Compound & System & Theory & Weight of W-centered 5d orbitals in the relaxed anion's excess-electron orbital [%] & Weight of W-centered 6s orbitals in the relaxed anion's excess-electron orbital [%] & Weight of O-centered 2p orbitals in the relaxed anion's excess-electron orbital [%] & Contribution from outside the free atoms' occupied shells to the extra electron's orbital in the optimised anion [%] & Root-mean-square radius of the excess electron's orbital at the optimized anion geometry [Å] \\
\hline
gaseous WO3 & name: tungsten trioxide & ωB97M-V//ωB97X-D3(BJ) & 49 & 34 & 10 & 7 & 1.5 \\